With rev-vdW-DF2 on r²SCAN+rVV10 geometries, we obtain for the reaction Si-O + HF → Si-F + H-O of one molecule with one Si-O bond in amorphous silicon oxycarbide with 9% C and no H (modelled as Si42C10O64) (at one 1.61 Å bond picked as typical, with the attacked Si bonded to 4 O, and the leaving O to 2 Si at an angle of 122° to the bond) (remark: the same calculation in r2SCAN+rVV10 missed its lab check on reaction energies; the glass is a bond-switching model; the attacked bond doesn't fully break) a reaction energy relative to the gas-phase molecule and the pristine glass (negative = exothermic) of 0.16 eV.
Calculations on the elementary step Mo(NH2)Cl3* → Mo(HCl)(NH)Cl2* on β-Mo2N(001) with Mo/N termination with RPBE//rev-vdW-DF2 (remark: this method puts whole depositions too far uphill) yield a reaction energy at infinite separation of the adsorbed species of 2.22 eV.
Calculations on *CH3CHCH → *CH3CCH + *H on the Al/Ni-terminated NiAl(110) facet with rev-vdW-DF2 (remark: not checked against measurements) yield a reaction energy at infinite separation of the adsorbed species of -0.29 eV.
With optB88-vdW//rev-vdW-DF2, we obtain for CH3CNCH2* → CH2CNCH2* + H* on the Al-terminated θ-CuAl2(001) surface (remark: not checked against measurements; the surface itself rearranges) a reaction energy at infinite separation of the adsorbed species of -0.06 eV.
With HSE06-D3(BJ)//r²SCAN+rVV10, we obtain for the reaction [C6H5S]* + HfCl4 → Cl* + [C6H5S]HfCl3 at a full inhibitor layer of benzenethiol (bound by PhSH + OH* → C6H5S* + H2O; 4.2 per nm²), less one molecule per cell, on amorphous HfO2 with 6.7 OH per nm² (1.19 nm² cell) (remark: not checked against measurements; one patch of a glass that a learned potential made) a reaction energy including product desorption, relative to the separated reactants of 0.23 eV.
With RPBE//rev-vdW-DF2, we obtain for the reaction Rh(CH2CHCH2)(CO)2* + O* → Rh(CO)2* + CH2CH(CH2)O* on the Rh(211) surface (remark: this method puts whole depositions too far uphill) a reaction energy at infinite separation of the adsorbed species of 1.04 eV.
With rev-vdW-DF2//r²SCAN+rVV10, we obtain for the reaction HfCl4 → HfCl3* + Cl* at a full inhibitor layer of C6H6 (bound by C6H6 → C6H5* + ½ H2; 2.7 per nm²) on bare W(110) surface (cell footprint 1.48 nm²) (remark: not checked against measurements) a reaction energy with the products still adsorbed, referenced to the separated reactants of -0.38 eV.
Calculations on the dissociation of adsorbed cyclo[C(CH2CH3)(SiI)CHCHCHCH] into adsorbed EtCp and SiI on the Si-terminated (111) surface of CoSi2 with rev-vdW-DF2 (remark: not checked against measurements) yield a reaction energy at infinite separation of the adsorbed species of -0.21 eV.
With optB88-vdW//rev-vdW-DF2, we obtain for CH2CHCH_ad → CHCHCH_ad + H_ad on IrSi (011) (Si-terminated, axes b < a < c) (remark: not checked against measurements) a reaction energy at infinite separation of the adsorbed species of 0.28 eV.
Calculations on the reaction OH* + nPrCOOH → C4H7O2* + H2O (nPrCOOH = butanoic acid) on amorphous Al2O3 surface with an OH density of 7.2 nm⁻² (cell footprint 1.11 nm²) with ωB97M-V//r²SCAN+rVV10 (remark: not checked against measurements; one patch of a glass that a learned potential made; the slab has a lower form) yield a reaction energy with the products still adsorbed, referenced to the separated reactants of -1.07 eV and an overall reaction energy, separated reactants to separated products (annealed surface) of -1.03 eV.
With r²SCAN+rVV10//rev-vdW-DF2, we obtain for *CH3CHC → *CH2CHC + *H on the N/Ti-terminated TiN(100) facet (remark: not checked against measurements) a reaction energy at infinite separation of the adsorbed species of 0.71 eV.
With rev-vdW-DF2, we obtain for the reaction MoO(C6H6)* → MoO* + C6H6* on Mo(111) (remark: this method puts whole depositions too far uphill) a reaction energy at infinite separation of the adsorbed species of 0.28 eV.
Calculations on the reaction of adsorbed TiI4 with adsorbed Al to form adsorbed TiI3 and adsorbed AlI on the Al-terminated (110) facet of Al3Ti with r²SCAN+rVV10//rev-vdW-DF2 (remark: this method puts whole depositions too far uphill; may include the slab's own magnetism) yield a reaction energy at infinite separation of the adsorbed species of -0.25 eV.
Calculations on the reaction Mo(MeCp)(CO)2(NO) → Mo(MeCp)(CO)(NO)* + CO (Mo(MeCp)(CO)2(NO) = dicarbonyl(methylcyclopentadienyl)(nitrosyl)molybdenum) on amorphous SiO2 surface with an OH density of 4.1 nm⁻² (cell footprint 1.45 nm²) with optB88-vdW//r²SCAN+rVV10 (remark: not checked against measurements; one patch of a glass that a learned potential made; the slab has a lower form) yield a reaction energy with the products still adsorbed, referenced to the separated reactants of 0.44 eV, a reaction energy including product desorption, relative to the separated reactants of 0.62 eV and a product desorption energy of 0.18 eV.
With RPBE//r²SCAN+rVV10, we obtain for the etch step (*Si)2(*SiH)CH + F2(g) → (*Si)2CHF + *SiHF (F2 breaking the C-Si dimer bond; C in place of the reacting Si atom) on Si(100)-(2×1), with one H on each dimer atom (1.18 nm² cell) (remark: not checked against measurements; the product probably lies well above its usual form) a reaction energy ΔEr (product relative to isolated reactants) of -5.45 eV.
Calculations on the dissociation of adsorbed RuCl2(CO) into adsorbed RuCl(CO) and adsorbed Cl on the Ru/Si-terminated (110) surface of CsCl-type RuSi with optB88-vdW//rev-vdW-DF2 (remark: this method puts whole depositions too far uphill) yield a reaction energy at infinite separation of the adsorbed species of 0.13 eV.